formula  system  method  remark  BE(O 1s) relative to E_vac of the surface prior to adsorption (single-line experimental calibration) [eV]  O 1s BE shift from the substrate signal [eV]
hydroxylated monoclinic HfO₂(1̄11) surface (2.3 terminal OH/nm², 2.3 bridging OH/nm²)  surface O atom (bonded to Hf, and to Si of the adsorbate; accepting an H bond from O; level with the adsorbate-free surface's top heavy atom) beside the adsorbed product of the step O-H* + Si2Cl6 → O-Si(SiCl3)Cl2* + HCl (SiCl3 = trichlorosilyl), surface coverage 0.76 nm⁻²  PBEsol ΔSCF on r²SCAN+rVV10 geometries  its lab check passed, but had no case like this; the product may have lower forms  535.32  -0.03